Computed values

golden rule on k·p from HSE with spin-orbit coupling, exact exchange interpolated by composition gives GaInSb2 (ε = −2%) a radiative B coefficient of 1.61 10⁻¹⁰ cm³/s.
VASP (mBJ) gives Ga3InAs4 at +1.4% strain a radiative B coefficient of 0.603 10⁻¹⁰ cm³/s, a log10 of the direct Auger recombination coefficient for holes of -28.42 cm⁶/s and a height of the lowest X or L valley of 0.483 eV.
golden rule on k·p from HSE with spin-orbit coupling, exact exchange interpolated by composition gives Ga3InSb4 (ε = −1.2%) a radiative B coefficient of 0.962 10⁻¹⁰ cm³/s.
VASP (mBJ) gives In4As3Sb at −2% strain a radiative B coefficient of 0.160 10⁻¹⁰ cm³/s, a log10 of the direct Auger recombination coefficient for holes of -25.91 cm⁶/s and a height of the lowest X or L valley of 0.783 eV.
VASP (HSE06, coarse mesh) gives GaSb (ε = +1.6%) a radiative B coefficient of 2.03 10⁻¹⁰ cm³/s, a common logarithm of the Auger coefficient for the direct eeh process of -28.30 cm⁶/s and a height of the lowest X or L valley of 0.274 eV.
golden rule on k·p from HSE with spin-orbit coupling, exact exchange interpolated by composition gives InAs (ε = −1.5%) a radiative B coefficient of 0.674 10⁻¹⁰ cm³/s.
golden rule on k·p from HSE with spin-orbit coupling, exact exchange interpolated by composition predicts that AlGa2InSb4 (ε = +2%) has a radiative B coefficient of 1.12 10⁻¹⁰ cm³/s.
VASP (mBJ) gives AlInSb2 a radiative B coefficient of 1.07 10⁻¹⁰ cm³/s, a common logarithm of the Auger coefficient for the direct eeh process of -31.02 cm⁶/s and a height of the lowest X or L valley of 0.00301 eV.
VASP (HSE06, coarse mesh) predicts that GaIn3As3Sb (ε = −2%) has a radiative B coefficient of 0.396 10⁻¹⁰ cm³/s, a log10 of the direct Auger recombination coefficient for holes of -26.05 cm⁶/s and a height of the lowest X or L valley of 0.477 eV.
VASP (HSE06, coarse mesh) gives Ga4AsSb3 (ε = +0.3%) a radiative B coefficient of 0.793 10⁻¹⁰ cm³/s, a common logarithm of the Auger coefficient for the direct eeh process of -29.89 cm⁶/s, a log10 of the direct Auger recombination coefficient for holes of -28.89 cm⁶/s and a height of the lowest X or L valley of -0.206 eV.
VASP (mBJ) gives AlIn3Sb4 (ε = −1.3%) a radiative B coefficient of 0.806 10⁻¹⁰ cm³/s, a common logarithm of the Auger coefficient for the direct eeh process of -29.73 cm⁶/s, a log10 of the direct Auger recombination coefficient for holes of -28.95 cm⁶/s and a height of the lowest X or L valley of 0.252 eV.
golden rule on k·p from HSE with spin-orbit coupling, exact exchange interpolated by composition predicts that InSb (ε = +0.4%) has a radiative B coefficient of 0.320 10⁻¹⁰ cm³/s.